First-principles data

1. baddeleyite (ZrO2), nearest-neighbor Y(Zr)–Sc(Zr) pair, charge -1, spin 1/2, about C1 symmetry, nucleus: O with 2 Zr at 2.05 to 2.12 Å and 1 Sc at 2.08 Å, 2.8 Å from the atom with the most spin: HSE06 (remark: this charge is never the stable one) ¹⁷O isotropic hyperfine coupling constant -9.08 MHz, A_dip(¹⁷O) (A∥ = A_iso + 2A_dip) -7.47 MHz, CQ(¹⁷O) -1.06 MHz, η_EFG 0.85, integrated spin magnetization in the atom's Voronoi volume 0.043 electrons, l = 0 projected spin population in the atom's PAW sphere 0.001 electrons
2. Cl diffusion along the Σ13 (320)[001] symmetric tilt grain boundary in fcc Cu: RPBE (remark: the same calculation in r2SCAN missed its lab check) Em of the substitutional Cl–Cu vacancy pair along [001] 0.98 eV, Em of the substitutional Cl–Cu vacancy pair along [2-30] 1.32 eV
3. the reaction CCCHCHO* + O* → CCCHCO* + OH* on Ir(100): optB88-vdW//rev-vdW-DF2 (remark: not checked against measurements) reaction energy E_rxn, non-interacting separate adsorbates -0.26 eV
4. c-In2O3, vacancy-mediated Sc diffusion on the In sublattice, path: the lowest for long-range travel, charge -3: r2SCAN (remark: a rival form or path lies close; not checked against measurements) lowest principal value of the migration dipole tensor, P_saddle − ⟨P_ground⟩ with the ground state averaged over its orientations (positive when it dilates the lattice) -3.8 eV, middle eigenvalue of ΔP = P_saddle − ⟨P_ground state⟩, with ⟨ ⟩ the average over orientations (positive for lattice expansion) 0.9 eV, ΔP_max, largest principal elastic dipole of the transition state after subtracting the orientation-averaged ground-state dipole (positive for dilatation of the crystal) 9.0 eV